Simulation summary

| formula | system | method | length of the shortest adsorbate-to-surface O-Sn bond [Å] | shortest H-bond length, O-H···O, measured from the adsorbate's H to the acceptor O [Å] | largest Δd(O-H) on adsorption [Å] | largest Δd(C-O) on adsorption [Å] |
|---|---|---|---|---|---|---|
| iPrOH adsorbed on bare rutile SnO2(110) | coverage 0.78 per nm², intact | r²SCAN+rVV10 | 2.15 | 1.47 | 0.099 | 0.036 |